formula & system & method & remark & mixing energy relative to isostructural GeS and GeTe sheets [meV/atom] \\
\hline
Ge4TeS3 & sheet & SCAN & doubtful: it includes the strain energy of another functional's geometry & 34.13 \\